Calculated properties

intermetallic RhRuAl₂ (P4/mmm, no. 123) | DFT-PBE | ΔH_f -0.90 eV per atom